Computed values

HSE06 (VASP, on relaxed structures, arrangements: 3) gives B hopping along Si²⁺-O-Ge(for Si⁴⁺) at a Si(001)/SiO2 interface, model B (across 28: Si-O-Si 158°) at -1.2% strain a formation energy relative to the atom in crystalline Si of 2.79 eV and an energy change in the hop of -1.17 eV.

PET-MAD (a learned potential) gives a Σ5(310) grain boundary in Mo with C in hole 1, in a 3-fold cell a segregation energy per defect of -2.16 eV, a boundary energy of 0.911 J/m² and an excess volume of 0.283 Å.

r²SCAN (Psi4) predicts that the insertion reaction of SiHI with the H3Si-Cl bond has a binding energy of the complex of 22.85 kJ/mol and an insertion barrier of -5.96 kJ/mol.

CCSD(T) (PySCF, basis: jun-cc-pV(T+d)Z, threshold: 3e-05) predicts that the oxidative addition of the H3Ge–OH bond to AlF has a binding energy of the complex of 43.80 kJ/mol, an insertion barrier of 10.99 kJ/mol and a reaction energy of -194.26 kJ/mol.

BEEF-vdW (Quantum ESPRESSO, free layers: 2, layers: 4, spin orbit: False) gives an oxygen adlayer on a Ta(110) slab strained by +5% a O adsorption energy at 1/4 ML of -5.19 eV and a change in work function at 1/4 ML of -0.23 eV.

DFT (r2SCAN) gives a-Ti0.50(Si,Ge)0.50/Si0.5Ge0.5 contact sample #3 with B_Ge at film site #3 (5 Ti + 2 Ge coordination) a volume added by the dopant of -0.653 Å³, an energy left once the dopant is taken out of -0.0015 eV and a volume change left once the dopant is taken out, in size of 1.0 Å³.

r²SCAN (VASP, relaxed, spin orbit: False) gives Si0.5Ge0.5 contacted by amorphous Ti0.50(Si,Ge)0.50 (sample 9) with In in place of Ge at site 4 of plane 3 (neighboring atoms: 2 Ge, 2 Si) a segregation energy from the bulk of -0.553 eV, a shift of the electron barrier of 0.504 eV and a volume added by the dopant of 3.74 Å³.

the mean of r²SCAN and BEEF-vdW predicts that an oxygen adlayer on a Pd(111) slab strained by +0.6% has a O adsorption energy at 1/4 ML of -1.43 eV, a O adsorption energy from 1/4 to 1/2 ML of -0.682 eV, a O adsorption energy from 1/2 to 1 ML of 0.563 eV, a change in work function at 1/4 ML of 0.56 eV, a upright O vibration at 1/4 ML of 437 cm⁻¹ and an energy of swapping the top two layers under oxygen of 0.00 eV/atom.

PET-MAD (a learned potential) gives C hopping along CH2(for O)-Ge(for Si⁴⁺)-O at a Si(110)/SiO2 interface, model D (around 18: Si-O-Si 130° and 127°) a formation energy relative to the atom in crystalline Si of -0.0255 eV and an energy change in the hop of 4.24 eV.

PET-MAD (a learned potential) predicts that the S-doped Ru (11-21) grain boundary (dopant at interstitial position 2, large-volume Ru site vacant) has a segregation energy per defect of -1.73 eV, a boundary energy of -0.246 J/m² and an excess volume of 0.612 Å.

PET-MAD (a learned potential) predicts that a Σ5(310) grain boundary in W with C in hole 1, in a 2-fold cell has a segregation energy per defect of -2.97 eV and an excess volume of 0.388 Å.

PET-MAD (a learned potential) gives a-SiO2 model B at a strain of +8.0% with B migrating along O-Si(IV)-O around site 104 (Si-O-Si = 141° and 141°) an energy change in the hop of 0.446 eV and a migration barrier of 1.12 eV.